Calculated properties

TaSbO5 (Amm2); SevenNet-l3i5 (machine-learned potential); relative energy E_rel (reference: Cmcm ordering): 31.46 meV atom⁻¹